First-principles data

| formula | space group | system | functional | remark | result |
|---|---|---|---|---|---|
| diamond cubic Si | Fd3̄m, #227 | Al_Si-In_Si associate, lowest formation energy configuration for each q | HSE06 | the pair may not be bound; one charge would lose its carrier to a band | charge-state transition level (-1/-2) referenced to the VBM 1.14 eV; pressure coefficient of the energy separation from the VBM up to the (-1/-2) level -2 meV/GPa; pressure coefficient of EC − ε(-1/-2) -16 meV/GPa |
| ZrCl₄ on an a-SiO₂ surface with an OH density of 4.1 nm⁻² | - | non-dissociative adsorption, θ = 0.69 nm⁻² | rev-vdW-DF2//r2SCAN+rVV10 | the same calculation in r2SCAN+rVV10 missed its lab check; distant slab atoms move, so it may depend on the cell's size; one small patch, and a learned potential made the glass; the surface is metastable, as it has a lower form | adsorption energy, negative when adsorption is favourable -1.00 eV |
| ZB InP | - | v_In-v_P associate, charge +1, spin 1/2, about Cs symmetry, nucleus: In with 4 P at 2.52 to 2.62 Å, 6.36 Å from the atom with the most spin, mean of 2 alike | PBEsol on HSE06 geometries | the isotropic part lacks core polarization | ¹¹⁵In isotropic hyperfine constant 36.5 MHz; ¹¹⁵In dipolar hyperfine coupling T (A∥ = A_iso + 2T) 5.88 MHz |
| atomic B adsorbate on the Ta(110) slab | - | B areal density 1.6 nm⁻², minimum-energy site | BEEF-vdW on rescaled rev-vdW-DF2 geometries | the same calculation in rev-vdW-DF2 missed its lab check on pure metals | binding energy of B to the surface with respect to gaseous BH₃ minus 3/2 H₂ (negative when exothermic) -0.97 eV |
| Ni interstitial in hydrogenated amorphous silicon carbonitride (a-SiCN:H, 39 at.% H) | - | charge state 0, averaged over cells | DD-PBE0 on r2SCAN geometries | not checked against measurements; the glass is a bond-switching model; a saddle is unconfirmed | Em for migration 10 Å away from the lowest-energy site 1.77 eV |
| low-density a-InGaZnO₄ (ρ = 5.53 g/cm³) | - | O atom (bonded to 2 In and 1 Ga at 1.85 to 2.12 Å), quenched structure 1, no defects | r2SCAN | such values missed their lab check; a learned potential made the glass | ¹⁷O C_Q 6.46 MHz; electric field gradient asymmetry parameter 0.07 |
| adsorbate-free Ir(111) | - | surface Ir atom (bonded to 9 Ir, and to Cl of the adsorbate; 0.1 Å above the adsorbate-free surface's top heavy atom; one of 2 alike) beside intact adsorbed ZrCl4, θ = 0.98 nm⁻² | r2SCAN+rVV10 | - | minimum bond distance r_min(Ir–Ir) 2.70 angstrom; Ir-Ir bond length (max) 2.78 angstrom; r(Ir_surf–Cl_ads) 2.45 angstrom |
| amorphous HfO2 | - | over 5 cells of 108 atoms | r2SCAN+rVV10 | a learned potential made the glass | calculated median band gap Eg at Γ (band tails included) 4.43 eV |
| clean (100) face of TiN versus amorphous Si₃N₄ carrying 4.3 NH₂ and 4.3 NH groups per square nanometer | - | initial uptake of RuO4 after the inhibitor ethanol (100 Pa; a layer with a one-molecule gap in each cell wherever it stays), precursor gas at 10 Pa | transition-state theory on optB88-vdW//r2SCAN+rVV10 (no better than guessing on published processes) | r2SCAN+rVV10 missed its lab check on sticking probabilities; first steps on ideal surfaces, not a film's selectivity; one patch of a glass that a learned potential made; the slab has a lower form; this approach missed its lab check on selectivity; uptake on Si3N4 is rough; uptake on TiN(100) is rough | decimal log of the ratio of uptake rates on TiN(100) and on Si₃N₄ at 150 °C 7.9; decimal log of the ratio of uptake rates on TiN(100) and on Si₃N₄ at 250 °C 7.3 |
| Pca2_1 ZrO₂ (111) slab in vacuum (5 cation layers) | - | polar direction c, at the film's own equilibrium in-plane lattice, areas of the bulk-truncated cell, no surface passivation | r2SCAN on r2SCAN+rVV10 geometries | not checked against measurements; includes the effect of the field from its faces' net charge | surface excess energy per unit area relative to the parent crystal, averaged over both sides 1.329 J m-2; energy above the bulk monoclinic (P21/c) polymorph 429.6 meV per cation |
| clean tungsten (110) surface | - | reaction Mo(MeCp)(CO)2(NO) → O* + C8H7MoNO2* (Mo(MeCp)(CO)2(NO) = dicarbonyl(methylcyclopentadienyl)(nitrosyl)molybdenum) at a full inhibitor layer of aniline (bound by aniline → C6H6N* + ½ H2; 2.0 per nm²), less one molecule per cell,, simulation cell cross-section 1.48 nm² | r2SCAN+rVV10 | - | reacting N-O distance at the transition state 1.66 angstrom; reacting N-W distance at the transition state 2.10 angstrom; reacting O-W distance at the transition state 3.36 angstrom |
| slab of hexagonal wurtzite AlN(0001) in contact on both sides with the N-terminated surface of short-circuited WN(0001) electrodes | - | 8 cation planes thick, NiAs-type WN strained to fit the film, abrupt single-domain model, at the interface that the polarization points toward | r2SCAN+rVV10 | not checked against measurements; an electrode reconstructed | out-of-plane separation Δz between the film's outermost cations and the electrode's terminating plane 1.83 angstrom; out-of-plane buckling of the electrode's atomic layer adjacent to the film 0.13 angstrom; Bader charge per unit area of the electrode half nearer the interface -7.61 e/nm²; mean N Bader charge (outermost N sites of the film) -2.35 e; Δz_max of the film's N beyond its outermost cations -0.56 angstrom |